Computed values

crystal, system, functional, remark, initial-state In 1s core-level shift (CLS) from the mean In binding energy in the defect-free film [eV], "ΔE_B(In 1s, initial state) with respect to the same site in the defect-free cell [eV]"
"amorphous mixed oxide of indium, gallium and zinc in the atomic proportions 2:1:1", "In atom (bonded to 6 O; to 5 O without the defect; 2.57 Å from the defect) at interstitial H (charge +1; as a hydroxyl; nearest metals Zn at 2.4 Å, In at 2.6 Å, Zn at 2.6 Å, Ga at 2.7 Å and In at 2.8 Å)", r²SCAN, "not checked against measurements; a learned potential made the glass; includes a lasting rearrangement of the glass; without the cell's charged background, about 0.2 eV higher per unit of positive charge; with the core hole its sign may differ", -0.38, -0.06
reduced-density amorphous InGaZnO₄ (ρ = 5.53 g cm⁻³), "In atom (bonded to 4 O and 1 H; to 5 O without the defect; 1.90 Å from the defect) at an O vacancy holding one H (charge -1; as H on metal; the missing O was bonded to 1 In and 2 Ga; nearest metals Ga at 1.6 Å, In at 2.1 Å, Ga at 2.5 Å, Zn at 3.4 Å and In at 3.5 Å)", r²SCAN, "not checked against measurements; a learned potential made the glass; metals trap two of the electrons, and in HSE06 such forms are almost never as stable as charge +1; includes a lasting rearrangement of the glass; without the cell's charged background, about 0.2 eV higher per unit of positive charge; with the core hole its sign may differ", 0.14, -0.26
In-Zn-O in the amorphous phase (In:Zn at. ratio 1:3), "In atom (bonded to 5 O; 3.83 Å from the defect) at interstitial H (charge -1; as H on metal; nearest metals Zn at 1.8 Å, Zn at 1.9 Å, In at 2.1 Å, Zn at 2.9 Å and Zn at 3.0 Å)", r²SCAN, "not checked against measurements; a learned potential made the glass; usually not the lowest form at this charge; without the cell's charged background, about 0.2 eV higher per unit of positive charge; with the core hole its sign may differ", -0.21, -0.07
amorphous In-Ga-Zn oxide (In:Ga:Zn = 3:1:1), "In atom (bonded to 6 O; 3.58 Å from the defect) at an O vacancy (charge +2; the missing O was bonded to 4 In; nearest metals In at 2.3 Å, In at 2.4 Å, In at 2.5 Å, In at 2.6 Å and In at 3.6 Å)", r²SCAN, "not checked against measurements; a learned potential made the glass; without the cell's charged background, about 0.2 eV higher per unit of positive charge; with the core hole its sign may differ", 0.33, 0.42
"amorphous mixed oxide of indium, gallium and zinc in the atomic proportions 4:1:1", "In atom (bonded to 6 O; 3.82 Å from the defect) at an O vacancy holding one H (charge +1; as H on metal; the missing O was bonded to 4 In; nearest metals In at 2.0 Å, In at 2.1 Å, In at 2.2 Å, In at 2.8 Å and In at 3.7 Å)", r²SCAN, "not checked against measurements; a learned potential made the glass; without the cell's charged background, about 0.2 eV higher per unit of positive charge; with the core hole its sign may differ", -0.13, 0.44
amorphous In-Ga-Zn oxide (In:Ga:Zn = 2:3:1), "In atom (neighbours O at 2.07, 2.09, 2.18 and 2.27 Å; H at 1.79 Å; nearest metal Ga at 3.04 Å; 1.79 Å from the defect) at interstitial H (charge -1; as H on metal; nearest metals In at 1.8 Å, In at 2.1 Å, Ga at 2.9 Å, In at 3.0 Å and Ga at 3.4 Å)", r²SCAN, "not checked against measurements; a learned potential made the glass; usually not the lowest form at this charge; without the cell's charged background, about 0.2 eV higher per unit of positive charge; with the core hole its sign may differ", -0.24, -0.24
"amorphous mixed oxide of indium, gallium and zinc in the atomic proportions 3:1:2", "In atom (bonded to 5 O; 3.40 Å from the defect) at interstitial H (charge -1; as H on metal; nearest metals Zn at 1.7 Å, Ga at 1.8 Å, In at 2.6 Å, Ga at 3.2 Å and Zn at 3.2 Å)", r²SCAN, "not checked against measurements; a learned potential made the glass; usually not the lowest form at this charge; without the cell's charged background, about 0.2 eV higher per unit of positive charge; with the core hole its sign may differ", -0.15, -0.14
"amorphous mixed oxide of indium, gallium and zinc in the atomic proportions 5:1:6", "In atom (bonded to 6 O; 3.51 Å from the defect) at interstitial H (charge -1; as a hydroxyl; nearest metals Zn at 2.4 Å, Zn at 2.5 Å, In at 2.6 Å, In at 2.6 Å and In at 3.1 Å)", r²SCAN, "not checked against measurements; a learned potential made the glass; it may ionize in a larger cell; metals trap two of the electrons, and in HSE06 such forms are almost never as stable as charge +1; includes a lasting rearrangement of the glass; without the cell's charged background, about 0.2 eV higher per unit of positive charge; with the core hole its sign may differ", -0.35, -0.03
In-Ga-O in the amorphous phase (In:Ga at. ratio 1:1), "In atom (bonded to 6 O; 3.48 Å from the defect) at an O vacancy holding one H (charge +1; as H on metal; the missing O was bonded to 1 In and 2 Ga; nearest metals Ga at 1.8 Å, In at 2.0 Å, Ga at 2.7 Å, Ga at 3.0 Å and In at 3.2 Å)", r²SCAN, "not checked against measurements; a learned potential made the glass; without the cell's charged background, about 0.2 eV higher per unit of positive charge; with the core hole its sign may differ", -0.29, -0.05
amorphous In-Ga-Zn oxide (In:Ga:Zn = 2:2:1), "In atom (with a share of the trapped electrons; neighbours O at 2.21, 2.24, 2.30, 2.47 and 2.63 Å; nearest metal Zn at 2.73 Å; 3.31 Å from the defect) at interstitial H (charge -1; as a hydroxyl; nearest metals Ga at 2.3 Å, Ga at 2.8 Å, In at 2.9 Å, Zn at 2.9 Å and In at 3.3 Å)", r²SCAN, "not checked against measurements; a learned potential made the glass; metals trap two of the electrons, and in HSE06 such forms are almost never as stable as charge +1; includes a lasting rearrangement of the glass; without the cell's charged background, about 0.2 eV higher per unit of positive charge; with the core hole its sign may differ", -0.04, 0.24
amorphous In2O3, "In atom (bonded to 5 O; 3.94 Å from the defect) at interstitial H (charge -1; as H on metal; nearest metals In at 1.8 Å, In at 2.0 Å, In at 2.5 Å, In at 3.3 Å and In at 3.7 Å)", r²SCAN, "not checked against measurements; a learned potential made the glass; usually not the lowest form at this charge; without the cell's charged background, about 0.2 eV higher per unit of positive charge; with the core hole its sign may differ", 0.29, -0.24
"amorphous mixed oxide of indium, gallium and zinc in the atomic proportions 2:1:3", "In atom (bonded to 5 O; to 6 O without the defect; 2.45 Å from the defect) at an O vacancy (charge +2; the missing O was bonded to 2 In, 1 Ga and 1 Zn; nearest metals In at 2.4 Å, In at 2.5 Å, Zn at 2.6 Å, Ga at 2.8 Å and Zn at 2.9 Å)", r²SCAN, "not checked against measurements; a learned potential made the glass; without the cell's charged background, about 0.2 eV higher per unit of positive charge; with the core hole its sign may differ", -0.09, 0.24
In-Zn-O in the amorphous phase (In:Zn at. ratio 1:2), "In atom (bonded to 5 O; to 6 O without the defect; 2.39 Å from the defect) at an O vacancy (charge +2; the missing O was bonded to 4 In; nearest metals In at 2.1 Å, In at 2.2 Å, In at 2.4 Å, In at 2.8 Å and Zn at 3.0 Å)", r²SCAN, "not checked against measurements; a learned potential made the glass; includes a lasting rearrangement of the glass; without the cell's charged background, about 0.2 eV higher per unit of positive charge; with the core hole its sign may differ", 0.44, 0.40
amorphous In-Ga-Zn oxide (In:Ga:Zn = 3:2:1), "In atom (bonded to 4 O; to 5 O without the defect; 2.98 Å from the defect) at an O vacancy (charge 0; the missing O was bonded to 2 In, 1 Ga and 1 Zn; nearest metals Zn at 1.7 Å, Ga at 1.7 Å, In at 2.6 Å, In at 3.0 Å and In at 3.7 Å)", r²SCAN, not checked against measurements; a learned potential made the glass; with the core hole its sign may differ, 0.02, -0.09
"amorphous mixed oxide of indium, gallium and zinc in the atomic proportions 5:1:3", "In atom (bonded to 6 O; 3.85 Å from the defect) at interstitial H (charge -1; as H on metal; nearest metals Zn at 1.7 Å, In at 1.8 Å, Zn at 2.6 Å, Zn at 3.1 Å and Ga at 3.2 Å)", r²SCAN, "not checked against measurements; a learned potential made the glass; usually not the lowest form at this charge; without the cell's charged background, about 0.2 eV higher per unit of positive charge; with the core hole its sign may differ", -0.22, -0.37
"amorphous mixed oxide of indium, gallium and zinc in the atomic proportions 4:2:3", "In atom (bonded to 5 O; 3.84 Å from the defect) at an O vacancy holding one H (charge +1; as H on metal; the missing O was bonded to 3 In and 1 Zn; nearest metals In at 1.9 Å, Zn at 2.0 Å, In at 2.5 Å, In at 3.1 Å and Zn at 3.5 Å)", r²SCAN, "not checked against measurements; a learned potential made the glass; without the cell's charged background, about 0.2 eV higher per unit of positive charge; with the core hole its sign may differ", 0.35, 0.11
In-Ga-O in the amorphous phase (In:Ga at. ratio 1:5), "In atom (bonded to 5 O; 3.48 Å from the defect) at an O vacancy (charge 0; the missing O was bonded to 1 In and 3 Ga; nearest metals Ga at 1.3 Å, In at 2.2 Å, Ga at 2.4 Å, Ga at 3.0 Å and In at 3.5 Å)", r²SCAN, not checked against measurements; a learned potential made the glass; with the core hole its sign may differ, 0.46, 0.04
In-Zn-O in the amorphous phase (In:Zn at. ratio 2:1), "In atom (bonded to 4 O and 1 H; to 5 O without the defect; 2.17 Å from the defect) at an O vacancy holding one H (charge +1; as H on metal; the missing O was bonded to 4 In; nearest metals In at 2.1 Å, In at 2.2 Å, In at 2.6 Å, In at 3.0 Å and In at 3.5 Å)", r²SCAN, "not checked against measurements; a learned potential made the glass; without the cell's charged background, about 0.2 eV higher per unit of positive charge; with the core hole its sign may differ", 0.13, 0.38
amorphous In-Ga-Zn oxide (In:Ga:Zn = 1:1:2), "In atom (with a share of the trapped electrons; neighbours O at 2.14, 2.20, 2.31 and 2.34 Å; nearest metal Zn at 2.75 Å; 1.69 Å from the defect) at an O vacancy holding one H (charge -1; as H on metal; the missing O was bonded to 2 In and 2 Zn; nearest metals In at 1.7 Å, Zn at 1.9 Å, Zn at 2.0 Å, Zn at 2.6 Å and Zn at 3.3 Å)", r²SCAN, "not checked against measurements; a learned potential made the glass; it may ionize in a larger cell; metals trap two of the electrons, and in HSE06 such forms are almost never as stable as charge +1; includes a lasting rearrangement of the glass; without the cell's charged background, about 0.2 eV higher per unit of positive charge; with the core hole its sign may differ", 0.38, 0.05
In-Ga-O in the amorphous phase (In:Ga at. ratio 3:1), "In atom (bonded to 5 O; 2.60 Å from the defect) at interstitial H (charge -1; as a hydroxyl; nearest metals In at 2.4 Å, In at 2.5 Å, In at 2.6 Å, Ga at 2.9 Å and In at 2.9 Å)", r²SCAN, "not checked against measurements; a learned potential made the glass; it may ionize in a larger cell; metals trap two of the electrons, and in HSE06 such forms are almost never as stable as charge +1; without the cell's charged background, about 0.2 eV higher per unit of positive charge; with the core hole its sign may differ", -0.12, -0.10
"amorphous mixed oxide of indium, gallium and zinc in the atomic proportions 1:3:2", "In atom (bonded to 5 O; 3.99 Å from the defect) (the lower in shift of 2 such) at an O vacancy (charge +2; the missing O was bonded to 2 In, 1 Ga and 1 Zn; nearest metals Ga at 2.1 Å, In at 2.3 Å, Zn at 2.5 Å, In at 2.7 Å and Ga at 3.6 Å)", r²SCAN, "not checked against measurements; a learned potential made the glass; includes a lasting rearrangement of the glass; without the cell's charged background, about 0.2 eV higher per unit of positive charge; with the core hole its sign may differ", 0.24, 0.16
In-Zn-O in the amorphous phase (In:Zn at. ratio 1:1), "In atom (bonded to 5 O and 1 H; to 5 O without the defect; 2.09 Å from the defect) at interstitial H (charge -1; as H on metal; nearest metals Zn at 1.6 Å, In at 2.1 Å, In at 2.3 Å, Zn at 2.6 Å and Zn at 3.1 Å)", r²SCAN, "not checked against measurements; a learned potential made the glass; usually not the lowest form at this charge; includes a lasting rearrangement of the glass; without the cell's charged background, about 0.2 eV higher per unit of positive charge; with the core hole its sign may differ", 0.58, 0.43